The reaction O-H* + Ru(EtCp)2 → O-Ru(EtCp)* + EtCpH (Ru(EtCp)2 = bis(ethylcyclopentadienyl)ruthenium) at a full inhibitor layer of trimethoxy(phenyl)silane (bound by SiPh(OMe)3 + H* → SiC8H11O2* + CH4O; 2.1 per nm²) on amorphous SiO2 surface bearing 4.1 OH groups per nm² (in-plane cell area 1.45 nm²) was studied in r2SCAN+rVV10 (remark: one patch of a glass that a learned potential made; the slab has a lower form), where its Bader net atomic charge of the reacting O at the saddle point equals -1.44 e, its Bader net atomic charge of the reacting H at the saddle point equals 0.46 e, its Bader net atomic charge of the reacting Ru at the saddle point equals 0.79 e and its Bader net atomic charge of the reacting C at the saddle point equals -0.19 e.